First-principles data

At the r²SCAN level, SrPd6Al12 (space group R-3m) shows a strontium 4d density of states at the Fermi energy per eV per strontium atom of 0.13, a palladium 4d density of states at the Fermi energy per eV per palladium atom of 0.083 and an aluminum 3p density of states at the Fermi energy per eV per aluminum atom of 0.18.

At the r²SCAN level, ScPd2Cu (space group Fm-3m) shows a scandium 3d density of states at the Fermi energy per eV per scandium atom of 0.63, a palladium 4d density of states at the Fermi energy per eV per palladium atom of 0.28 and a copper 3d density of states at the Fermi energy per eV per copper atom of 0.12.

According to r²SCAN, SrPd4Sn2 (space group P4_2/mnm) has a strontium 4d density of states at the Fermi energy per eV per strontium atom of 0.55, a palladium 4d density of states at the Fermi energy per eV per palladium atom of 0.36, a tin 5s density of states at the Fermi energy per eV per tin atom of 0.071 and a tin 5p density of states at the Fermi energy per eV per tin atom of 0.71.

At the r²SCAN level, BaRhPdAs2 (space group I-4m2) shows a barium 5d density of states at the Fermi energy per eV per barium atom of 0.61, a rhodium 4d density of states at the Fermi energy per eV per rhodium atom of 1.13, a palladium 4d density of states at the Fermi energy per eV per palladium atom of 0.52, an arsenic 4s density of states at the Fermi energy per eV per arsenic atom of 0.033 and an arsenic 4p density of states at the Fermi energy per eV per arsenic atom of 0.61.

At the r²SCAN level, CaPt4P2 (space group P4_2/mnm) shows a calcium 3d density of states at the Fermi energy per eV per calcium atom of 0.18, a platinum 5d density of states at the Fermi energy per eV per platinum atom of 0.34 and a phosphorus 3p density of states at the Fermi energy per eV per phosphorus atom of 0.37.

According to r2SCAN+rVV10, Zr3AsTe3 (space group P21/m) has a zirconium 4d density of states at the Fermi energy per eV per zirconium atom of 0.85, an arsenic 4s density of states at the Fermi energy per eV per arsenic atom of 0.004, an arsenic 4p density of states at the Fermi energy per eV per arsenic atom of 0.059, a tellurium 5s density of states at the Fermi energy per eV per tellurium atom of 0.008 and a tellurium 5p density of states at the Fermi energy per eV per tellurium atom of 0.14.

According to r²SCAN, TmIr3B2 (space group P6/mmm) has a thulium 5d density of states at the Fermi energy per eV per thulium atom of 0.18, an iridium 5d density of states at the Fermi energy per eV per iridium atom of 0.33 and a boron 2p density of states at the Fermi energy per eV per boron atom of 0.13.

At the r²SCAN level, SrCaMg4 (space group F-43m) shows a strontium 4d density of states at the Fermi energy per eV per strontium atom of 1.18 and a calcium 3d density of states at the Fermi energy per eV per calcium atom of 0.90.

At the r²SCAN level, antiperovskite Mn3AgN shows a manganese 3d density of states at the Fermi energy per eV per manganese atom of 0.30, a silver 4d density of states at the Fermi energy per eV per silver atom of 0.041 and a nitrogen 2p density of states at the Fermi energy per eV per nitrogen atom of 0.097.

At the r²SCAN level, TlMnZrS3 (space group Cmcm) shows a thallium 6s density of states at the Fermi energy per eV per thallium atom of 0.006, a thallium 6p density of states at the Fermi energy per eV per thallium atom of 0.083, a manganese 3d density of states at the Fermi energy per eV per manganese atom of 0.32, a zirconium 4d density of states at the Fermi energy per eV per zirconium atom of 0.82 and a sulfur 3p density of states at the Fermi energy per eV per sulfur atom of 0.052.

According to r²SCAN, MgPtAu (space group Cmcm) has a platinum 5d density of states at the Fermi energy per eV per platinum atom of 0.30 and a gold 5d density of states at the Fermi energy per eV per gold atom of 0.078.

At the r²SCAN level, HfTiPd4 (space group C2/m) shows a hafnium 5d density of states at the Fermi energy per eV per hafnium atom of 0.68, a titanium 3d density of states at the Fermi energy per eV per titanium atom of 0.96 and a palladium 4d density of states at the Fermi energy per eV per palladium atom of 0.13.

According to r²SCAN, ScMn2Al (space group P4mm) has a scandium 3d density of states at the Fermi energy per eV per scandium atom of 0.37, a manganese 3d density of states at the Fermi energy per eV per manganese atom of 0.41 and an aluminum 3p density of states at the Fermi energy per eV per aluminum atom of 0.24.

According to r²SCAN, MoSi (space group P213) has a molybdenum 4d density of states at the Fermi energy per eV per molybdenum atom of 1.04 and a silicon 3p density of states at the Fermi energy per eV per silicon atom of 0.11.

At the r²SCAN level, V3AuN (space group Cmmm) shows a vanadium 3d density of states at the Fermi energy per eV per vanadium atom of 1.04, a gold 5d density of states at the Fermi energy per eV per gold atom of 0.16 and a nitrogen 2p density of states at the Fermi energy per eV per nitrogen atom of 0.086.

According to r²SCAN, Sc6Ga2CO (space group P4/mmm) has a scandium 3d density of states at the Fermi energy per eV per scandium atom of 0.81, a gallium 4s density of states at the Fermi energy per eV per gallium atom of 0.002, a gallium 4p density of states at the Fermi energy per eV per gallium atom of 0.036, a carbon 2p density of states at the Fermi energy per eV per carbon atom of 0.042 and an oxygen 2p density of states at the Fermi energy per eV per oxygen atom of 0.024.

At the r²SCAN level, Na2Cu2MnTe4 (space group C2/m) shows a copper 3d density of states at the Fermi energy per eV per copper atom of 0.30, a manganese 3d density of states at the Fermi energy per eV per manganese atom of 0.25, a tellurium 5s density of states at the Fermi energy per eV per tellurium atom of 0.008 and a tellurium 5p density of states at the Fermi energy per eV per tellurium atom of 0.73.

According to r²SCAN, La5PtZn2 (space group Pbam) has a lanthanum 5d density of states at the Fermi energy per eV per lanthanum atom of 1.05, a lanthanum 4f density of states at the Fermi energy per eV per lanthanum atom of 0.12, a platinum 5d density of states at the Fermi energy per eV per platinum atom of 0.20 and a zinc 3d density of states at the Fermi energy per eV per zinc atom of 0.011.

At the r²SCAN level, Ba2Mg3GaGe4 (space group P-4m2) shows a barium 5d density of states at the Fermi energy per eV per barium atom of 0.12, a gallium 4s density of states at the Fermi energy per eV per gallium atom of 0.19, a gallium 4p density of states at the Fermi energy per eV per gallium atom of 0.17, a germanium 4s density of states at the Fermi energy per eV per germanium atom of 0.035 and a germanium 4p density of states at the Fermi energy per eV per germanium atom of 0.26.

At the r²SCAN level, Mo2AlSi3 (space group P1) shows a molybdenum 4d density of states at the Fermi energy per eV per molybdenum atom of 0.78, an aluminum 3p density of states at the Fermi energy per eV per aluminum atom of 0.067 and a silicon 3p density of states at the Fermi energy per eV per silicon atom of 0.052.

According to r²SCAN, Rh6AuIn5 (space group Cmmm) has a rhodium 4d density of states at the Fermi energy per eV per rhodium atom of 0.25, a gold 5d density of states at the Fermi energy per eV per gold atom of 0.12, an indium 5s density of states at the Fermi energy per eV per indium atom of 0.011 and an indium 5p density of states at the Fermi energy per eV per indium atom of 0.099.

At the r²SCAN level, Y2MgIr (space group P4/mmm) shows an yttrium 4d density of states at the Fermi energy per eV per yttrium atom of 0.66 and an iridium 5d density of states at the Fermi energy per eV per iridium atom of 0.63.

At the r²SCAN level, Y3CuGa3 (space group C2/m) shows an yttrium 4d density of states at the Fermi energy per eV per yttrium atom of 0.67, a copper 3d density of states at the Fermi energy per eV per copper atom of 0.11, a gallium 4s density of states at the Fermi energy per eV per gallium atom of 0.016 and a gallium 4p density of states at the Fermi energy per eV per gallium atom of 0.28.

According to r²SCAN, CaAg2Au4Al (space group R-3m) has a calcium 3d density of states at the Fermi energy per eV per calcium atom of 0.26, a silver 4d density of states at the Fermi energy per eV per silver atom of 0.037, a gold 5d density of states at the Fermi energy per eV per gold atom of 0.050 and an aluminum 3p density of states at the Fermi energy per eV per aluminum atom of 0.28.